Simulation summary

According to LDA, the point defect As_In^{0} (site 3 of 4) in Al2 As3 In4 P3 (No. 25) (24-atom cell, μi = μi(pure element)) (remark: doubtful: it includes the strain energy of another functional's geometry) has a defect formation enthalpy ΔHf of 1.73 eV. At the HISS+SOC level, a 2D sheet of H6 Na2 O6 Pt1 (No. 147) (2 layers thick) shows a calculated energy gap of 5.72 eV. According to HSE06, Pd2 Si2 Y1(100) (No. 139) (8.2 Å thick) (remark: doubtful) has an electronic density of states near the Fermi level (within about 0.2 eV) of 0.454 states/eV per atom. According to PBEsol, ordered Mg0.25Cd0.75Te0.125S0.125Se0.75 (No. 1) has a directional harmonic mean hole mass ⟨1/mh*⟩⁻¹ of 0.292 m₀ and an energy relative to the composition-weighted average of MgCd3SSe3 and MgCd3TeSe3 in their Cm forms of 0.744 meV atom⁻¹. According to vdW-DF-cx, ordered RbLiS0.5Te0.5 (No. 99) has a calculated energy gap of 2.41 eV. At the MS-B86bl level, P substituting for N (next to 3 Ca, 2 Hf and 1 Ta) in Ca2HfTaN4 (P2/m) (1 in 16) shows an electronic density of states near the Fermi level (within about 0.4 eV) of 0.206 states/eV per atom. According to r²SCAN0, GeSH2 (Cm) has a calculated largest energy gap near the Fermi level of 3.996 eV and a calculated ε(lowest unoccupied) − ε(highest occupied) of 3.996 eV. According to r2SCAN, Ba1 P2 Zr1(11-20) (No. 166) (9.8 Å thick) has an avg. NN distance rNN of 2.746 Å, a slab thickness d between the centres of the outermost atoms of 8.637 Å and a minimum nearest-neighbour distance of 2.509 Å. According to HSE06, a thin (100)-oriented layer of Au1 Cu1 Rb2 Te2 (ca. 8 Å thick, in the ordered crystal's own setting) has a calculated energy gap of 2.18 eV. At the AM05 level, the point defect Zn_Ga in pentamagnesium digallide (No. 15) (site fraction 1/8) shows an electronic density of states near the Fermi level (within about 0.4 eV) of 0.339 states/eV per atom. According to HSE12s, tantalum metal (No. 229) has an electronic density of states near the Fermi level (within about 0.2 eV) of 1.088 states/eV per atom and an average Fermi velocity of 7.076 10⁵ m/s. According to r2SCAN, Rh2Pd (I4/mmm) has a unit-cell parameter a of 2.712 Å, a unit-cell parameter c of 11.53 Å, a ρ_calc of 12.23 g/cm^3, an avg. NN distance rNN of 2.661 Å and a minimum nearest-neighbour distance of 2.636 Å.